Computed values

1. nitrogen substituting for oxygen near the interface of amorphous Al$_{2}$O$_{3}$ on amorphous InGa$_{3}$Zn$_{2}$O$_{8}$, 0.2 angstroms inside the InGa$_{3}$Zn$_{2}$O$_{8}$ (amorphous) from interface 1: r²SCAN (remark: one site in one model; the glass itself may hold the carrier; the same calculation in HSE06 missed its lab check) 0/-1 CTL referenced to the VBM of amorphous InGa$_{3}$Zn$_{2}$O$_{8}$ 1.59 eV